Computed values

Task: estimate the r2SCAN meta-GGA result for the (111) face of Cs-Ag-Sn compound CsAgSn2 (Fd-3m).
Answer: surface energy 0.4 J/m2